First-principles data

La5Si3O13 (space group P63/m) / DFT-r2SCAN / mean atoms-in-molecules (AIM) basin volume for La 19.0 Å³ / mean atoms-in-molecules (AIM) basin volume for Si 2.8 Å³ / mean atoms-in-molecules (AIM) basin volume for O 15.1 Å³
Rb3ScNp2S6 (space group C2/m) / r2SCAN+rVV10 / effective DOS Nv (T = 300 K) 5.6e+19 cm^-3 / ΔE to next VB (same spin) 0.00 eV / depth of the opposite-spin valence-band top below the VBM 2.07 eV
Ta3Nb4Ru (space group P4/mmm) / DFT-r2SCAN / ε1 at 633 nm -8.9 / dielectric loss factor ε″ at 633 nm wavelength 24
La5Ga2Sn2 (space group Cmce) / DFT-r2SCAN / first-neighbor distance r(Ga–Ga) 2.65 angstrom / nearest-neighbour La–Sn distance 3.27 angstrom / nearest-neighbour La–Ga distance 3.32 angstrom
Ca5RhAu4 (space group P4/mmm) / DFT-r2SCAN / nearest-neighbour Ca–Rh distance 2.99 angstrom / nearest-neighbour Ca–Au distance 3.11 angstrom
SnAt2 (space group P63mc) / r2SCAN+SOC / bandgap (r2SCAN, SOC included) 0.72 eV
C11H9N3O2S (space group P21) / r2SCAN+rVV10 shifted to the HSE06 gap / RI at 589 nm (33° from the c axis) 1.35 / refractive index for 589 nm light polarised parallel to the b-axis 1.79 / principal refractive index at 589 nm (30° from a) 2.37
Ag2InGa2 (space group P63/mmc) / DFT-r2SCAN / maximum ρλ over the transport axes 20.4 ×10⁻¹⁶ Ω m²